crystal; case; method; remark; result
amorphous La2Si2O7; reaction La-O + H2 → La-H + H-O of one molecule with one La-O bond, at one 2.43 Å bond picked as typical, with the attacked La bonded to 8 O, and the leaving O to 1 Si and 2 La at angles of 108° and 157° to the bond, in the product; r2SCAN+rVV10; "a learned potential made the glass; other bonds change too; the attacked bond doesn't fully break"; "internuclear distance r between the attacked lanthanum and the leaving oxygen 2.70 Å; interatomic distance from the attacked La center to the attacking H of the reacting molecule 2.10 Å; distance between the attacking H of the molecule and the transferred H 2.11 Å; separation between the departing oxygen and the hydrogen being transferred 1.00 Å"
amorphous LaAlO3; reaction La-O + HCl → La-Cl + H-O of one molecule with one La-O bond, at one 2.6 Å bond picked for a low product, with the attacked La bonded to 7 O, and the leaving O to 4 La at angles of 97°, 113° and 126° to the bond, in the product; r2SCAN+rVV10; "a learned potential made the glass; other bonds change too; the molecule falls apart with no barrier"; "internuclear distance r between the attacked lanthanum and the leaving oxygen 3.63 Å; distance from the molecule-derived Cl to the attacked La site 2.90 Å; separation between the incoming molecule's Cl and the transferred H 3.05 Å; separation between the departing oxygen and the hydrogen being transferred 0.99 Å"